Q: What does r2SCAN+rVV10 give for orthorhombic AuIn4S3 (Pmmn)?
A: The reflectance at 450 nm is 35 %, the reflectance at 550 nm is 36 %, the reflectance at 633 nm is 36 % and the reflectance at 650 nm is 35 %.

Task: estimate the r2SCAN+rVV10 result for hexagonal Ba2AgAuP2 (P-6m2).
Answer: reflectance at 450 nm 39 %, reflectance at 550 nm 46 %, reflectance at 633 nm 40 % and reflectance at 650 nm 39 %

Task: estimate the DFT-r2SCAN result for hexagonal Y3IrIn3Si2 (P-62m).
Answer: reflectance at 450 nm 52 %, reflectance at 550 nm 48 %, reflectance at 633 nm 51 % and reflectance at 650 nm 51 %

Q: What does DFT-r2SCAN give for monoclinic Cu5Al (C2/m)?
A: The reflectance at 450 nm is 41 %, the reflectance at 550 nm is 67 %, the reflectance at 633 nm is 89 % and the reflectance at 650 nm is 90 %.

Task: estimate the DFT-r2SCAN result for tetragonal CaZn2Si2 (P4/nmm).
Answer: reflectance at 450 nm 57 %, reflectance at 550 nm 48 %, reflectance at 633 nm 46 % and reflectance at 650 nm 45 %

Task: estimate the DFT-r2SCAN result for tetragonal MgAg6Al2 (P42/mnm).
Answer: reflectance at 450 nm 66 %, reflectance at 550 nm 68 %, reflectance at 633 nm 67 % and reflectance at 650 nm 67 %

Task: estimate the DFT-r2SCAN result for MgWRu2 (Fm-3m).
Answer: reflectance at 450 nm 64 %, reflectance at 550 nm 59 %, reflectance at 633 nm 57 % and reflectance at 650 nm 57 %

Task: estimate the DFT-r2SCAN result for orthorhombic ScRhPtAu (Pmmm).
Answer: reflectance at 450 nm 61 %, reflectance at 550 nm 61 %, reflectance at 633 nm 56 % and reflectance at 650 nm 56 %

Task: estimate the DFT-r2SCAN result for NbNi4 (Imma).
Answer: reflectance at 450 nm 65 %, reflectance at 550 nm 67 %, reflectance at 633 nm 65 % and reflectance at 650 nm 65 %

Task: estimate the DFT-r2SCAN result for La2AgZn3Ge4 (P-4m2).
Answer: reflectance at 450 nm 58 %, reflectance at 550 nm 56 %, reflectance at 633 nm 57 % and reflectance at 650 nm 57 %

Task: estimate the DFT-r2SCAN result for tetragonal Ca2MgZn3Ge4 (P-4m2).
Answer: reflectance at 450 nm 54 %, reflectance at 550 nm 46 %, reflectance at 633 nm 46 % and reflectance at 650 nm 46 %

Q: What does r2SCAN+rVV10 give for monoclinic In4Sn2Bi5 (C2/m)?
A: The reflectance at 450 nm is 72 %, the reflectance at 550 nm is 76 %, the reflectance at 633 nm is 77 % and the reflectance at 650 nm is 77 %.

Q: What does DFT-r2SCAN give for tetragonal Sc3Pd2Zn (P4/mmm)?
A: The reflectance at 450 nm is 32 %, the reflectance at 550 nm is 42 %, the reflectance at 633 nm is 57 % and the reflectance at 650 nm is 59 %.

Task: estimate the DFT-r2SCAN result for tetragonal V5W4Mo (P4/mmm).
Answer: reflectance at 450 nm 56 %, reflectance at 550 nm 56 %, reflectance at 633 nm 57 % and reflectance at 650 nm 57 %

Task: estimate the DFT-r2SCAN result for orthorhombic Y2AcS4 (Cmcm).
Answer: reflectance at 450 nm 15 %, reflectance at 550 nm 11 %, reflectance at 633 nm 8 % and reflectance at 650 nm 8 %

Task: estimate the r2SCAN+rVV10 result for Y4Te3Se (R-3m).
Answer: reflectance at 450 nm 13 %, reflectance at 550 nm 29 %, reflectance at 633 nm 52 % and reflectance at 650 nm 57 %

Q: What does DFT-r2SCAN give for rhombohedral ZrVMn4 (R3m)?
A: The reflectance at 450 nm is 53 %, the reflectance at 550 nm is 56 %, the reflectance at 633 nm is 58 % and the reflectance at 650 nm is 57 %.

Q: What does DFT-r2SCAN give for orthorhombic NdGeSi (Imma)?
A: The reflectance at 450 nm is 53 %, the reflectance at 550 nm is 58 %, the reflectance at 633 nm is 61 % and the reflectance at 650 nm is 61 %.

Q: What does DFT-r2SCAN give for orthorhombic BaAg3Al2 (Cmcm)?
A: The reflectance at 450 nm is 51 %, the reflectance at 550 nm is 52 %, the reflectance at 633 nm is 58 % and the reflectance at 650 nm is 60 %.

Task: estimate the DFT-r2SCAN result for eta-Nb3Cr3C.
Answer: reflectance at 450 nm 57 %, reflectance at 550 nm 62 %, reflectance at 633 nm 62 % and reflectance at 650 nm 62 %

Q: What does DFT-r2SCAN give for orthorhombic LaAgAu2 (Pmmn)?
A: The reflectance at 450 nm is 52 %, the reflectance at 550 nm is 56 %, the reflectance at 633 nm is 59 % and the reflectance at 650 nm is 59 %.

Task: estimate the DFT-r2SCAN result for tetragonal CaRu2SiP (I4mm).
Answer: reflectance at 450 nm 40 %, reflectance at 550 nm 47 %, reflectance at 633 nm 45 % and reflectance at 650 nm 44 %

Task: estimate the DFT-r2SCAN result for Y2CuZn3Ga4 (P-4m2).
Answer: reflectance at 450 nm 54 %, reflectance at 550 nm 56 %, reflectance at 633 nm 56 % and reflectance at 650 nm 56 %

Task: estimate the DFT-r2SCAN result for orthorhombic CoNi3 (Pmm2).
Answer: reflectance at 450 nm 68 %, reflectance at 550 nm 71 %, reflectance at 633 nm 71 % and reflectance at 650 nm 71 %

Q: What does DFT-r2SCAN give for cubic MoMnRhGe (F-43m)?
A: The reflectance at 450 nm is 52 %, the reflectance at 550 nm is 56 %, the reflectance at 633 nm is 54 % and the reflectance at 650 nm is 54 %.

Q: What does DFT-r2SCAN give for tetragonal SrGa2Sn2 (I4/mmm)?
A: The reflectance at 450 nm is 65 %, the reflectance at 550 nm is 62 %, the reflectance at 633 nm is 60 % and the reflectance at 650 nm is 59 %.

Q: What does DFT-r2SCAN give for Sc2TiIr3 (Cmmm)?
A: The reflectance at 450 nm is 44 %, the reflectance at 550 nm is 46 %, the reflectance at 633 nm is 52 % and the reflectance at 650 nm is 53 %.

Q: What does r2SCAN+rVV10 give for tetragonal BiThTe (P4/nmm)?
A: The reflectance at 450 nm is 45 %, the reflectance at 550 nm is 38 %, the reflectance at 633 nm is 35 % and the reflectance at 650 nm is 35 %.

Q: What does DFT-r2SCAN give for ZrNb2Mn3 (P4/mmm)?
A: The reflectance at 450 nm is 46 %, the reflectance at 550 nm is 49 %, the reflectance at 633 nm is 52 % and the reflectance at 650 nm is 53 %.

Q: What does DFT-r2SCAN give for orthorhombic Ta3NiB7 (Cmcm)?
A: The reflectance at 450 nm is 56 %, the reflectance at 550 nm is 57 %, the reflectance at 633 nm is 58 % and the reflectance at 650 nm is 58 %.

Q: What does DFT-r2SCAN give for orthorhombic LaCu2Al4Si (Pmm2)?
A: The reflectance at 450 nm is 58 %, the reflectance at 550 nm is 56 %, the reflectance at 633 nm is 55 % and the reflectance at 650 nm is 56 %.

Task: estimate the r2SCAN+rVV10 result for rhombohedral Y8Ge3Te4S (R-3m).
Answer: reflectance at 450 nm 33 %, reflectance at 550 nm 33 %, reflectance at 633 nm 37 % and reflectance at 650 nm 37 %